DFT results

Calculations on Si-site Al (Al_Si) in X1-gadolinium oxyorthosilicate (1/4 substitution) with DFT-PBEsol yield a net spin magnetic moment per cell of 55 μB and a largest single-site spin moment (m_max) of 6.864 μB.

With HSE06+D3(BJ), we obtain for a sheet of Hf3S2SeTe3 (R3) (4 layers) (remark: doubtful: this k-mesh is coarse for a metal) an electron affinity (EA) of 4.77 eV.